DFT results

Crystal & Space group & Functional & Hole mass m$_{h}$ at 6 degrees from [101] [m_0] & Hole mass m$_{h}$ at 6 degrees from [10$\bar{1}$] [m_0] & m$_{h}$* along b [m_0] \\
\hline
FrTl$_{5}$Br$_{6}$ & C2/m & r2SCAN+rVV10 & 0.62 & 1.5 & 1.7 \\